Computed values

compound; symmetry; case; functional; remark; result
Nb2 Re1 Se8 W1; P6̄m2; -; mBEEF; -; density of states within about 0.4 eV of the Fermi level 0.535 states/eV per atom
C2 Cl6 Zn1; P2₁/c; pressurized to 2 GPa; rVV10; doubtful; hole mass (harmonic mean over directions) 1.376 m_e
Br2 H6 S1 Se1; R3m; (0001) plane strained biaxially by +1%; HSE06+D3; -; volume 16.4 Å³ per atom
sodium trichloride; R3̄m; uniaxially strained by +0.5% along [11̄00]; PBEsol; -; "lattice constant c 21.21 Å; density 1.838 g/cm³; mean distance to the nearest neighbour 2.410 Å; shortest distance from Cl to its first shell of neighbours 2.274 Å; longest distance from Cl to its first shell of neighbours 2.274 Å; mean transverse strain -0.199 %"
Ni2Fe2Co2Pd; Cm; R3m order with 0% unlike pairs; r2SCAN; -; "density of states within about 0.4 eV of the Fermi level 0.880 states/eV per atom; spin polarisation near the Fermi level -68.29 %; largest spin moment on one atom 2.922 μB"
ordered Ba₀.₂₅Sr₀.₇₅O; Pm3̄m; -; SevenNet-0 (machine-learned potential); -; volume 18.9 Å³ per atom
fcc Sb; Fm-3m; -; HSE06; -; "density of states within about 0.2 eV of the Fermi level 0.602 states/eV per atom; mean Fermi velocity 16.16 10⁵ m/s"
Co1 In6 La1; P4/mmm; -; r²SCAN+SOC; -; density of states within about 0.2 eV of the Fermi level 0.408 states/eV per atom